{"compound": "ZnAgTe2", "space_group": "Aem2, no. 39", "method": "r²SCAN", "N(E) within ~0.4 eV of E_F [states/eV per atom]": 0.554}